First-principles data

Hf₃Mn₇Fe₂ in R3̄m by DFT (r2SCAN) => DOS at the Fermi level (SOC included) 0.70 per eV per atom, E_coh with spin-orbit coupling 4.19 eV atom⁻¹
DyFe₂Ge₂ in I4/mmm by DFT (r2SCAN) => TC (4f magnetic moments excluded) 1100 K, TMF (4f moments excluded) 1690 K, Curie–Weiss temperature excluding 4f moments 1690 K, total magnon bandwidth W_mag 677 meV